Calculated properties

compound & system & method & remark & result \\
\hline
AlN & Cr$_{\mathrm{Al}}$, net spin 4 μB at charge -1 and 5 μB at charge -2 & HISS & - & mass-weighted displacement ΔQ between charge states -1 and -2 1.48 amu^½ Å; largest atomic displacement between the -1 and -2 charge states 0.22 Å \\
self-supporting (110) sphalerite-type ZnO film (F-43m) containing 10 cation layers & indexed on a 4.5 × 4.5 × 4.5 Å cell, 2×2 cell, with 3 H2O taken up on each face per 58 Å² cell & r2SCAN+rVV10 & not checked against measurements; sensitive to the arrangement of H & absolute difference in E$_{vac}$ between the top and bottom surfaces 0.00 eV; IP − IP_bare (each from the bulk valence band edge and averaged over both faces) -1.39 eV \\